Calculated properties

Task: estimate the DFT (LDA) result for stannite-type Cu2HgGeS4.
Answer: theoretical HOMO-LUMO energy gap ΔEHL 0.000 eV

Task: estimate the rev-vdW-DF2 result for a neutral P vacancy (site 2 of 4) in In3Al3P4Sb2 (P1) (24-atom cell).
Answer: theoretical HOMO-LUMO energy gap ΔEHL 0.000 eV